DFT results

| Compound | Space group | Case | Functional | Result |
|---|---|---|---|---|
| PdPt2Sb2 | R-3m | -1% uniaxial strain along [11-20] | PBEsol | volume per atom 19.5 Å³ per atom |
| monoclinic PtCuZn<sub>4</sub> | C2/m, No. 12 | - | r2SCAN | DOS near E<sub>F</sub> (about ±0.2 eV) 0.283 states/eV per atom; Voigt–Reuss–Hill shear modulus 35.76 GPa; modulus of elasticity (Hill average) 98.76 GPa; Hill-averaged Poisson ratio 0.381; isotropic aggregate V<sub>P</sub> 4.182 km s⁻¹; polycrystalline shear wave velocity 1.835 km s⁻¹ |
| rhombohedral NaLi<sub>2</sub>Rh<sub>3</sub>O<sub>6</sub> | R-3, No. 148 | - | MACE-MPA-0+D3(BJ) (machine-learned potential) | Voigt–Reuss–Hill shear modulus 43.56 GPa; modulus of elasticity (Hill average) 115.1 GPa; elastic stiffness coefficient c<sub>11</sub> 198.2 GPa; elastic stiffness coefficient c<sub>12</sub> 84.84 GPa; elastic stiffness coefficient c<sub>13</sub> 44.32 GPa; elastic stiffness coefficient c<sub>33</sub> 221.9 GPa |
| orthorhombic Mg<sub>3</sub>Pt<sub>3</sub>Zn<sub>2</sub> | Immm, No. 71 | +0.5% biaxial strain in the (001) plane | PBEsol | volume per atom 15.1 Å³ per atom |